Computed values

| Compound | Space group | Method | Calculated band gap [eV] |
|---|---|---|---|
| ZrSn<sub>3</sub>S<sub>3</sub>Se<sub>5</sub> | No. 156 | HSE03 | 1.03 |